Computed values

rev-vdW-DF2 gives a 2D slab of MoWO6 in Pmn21 (2 ML) a computed minimum direct band gap of 2.176 eV. DFT-PBE predicts that the (100) surface plane of rutile titanium dioxide in P42/mnm (film thickness 9.2 Å) has a computed minimum direct band gap of 2.481 eV. Experiment gives bulk TiO2 (rutile, P42/mnm) a smallest direct gap of 3.2 eV.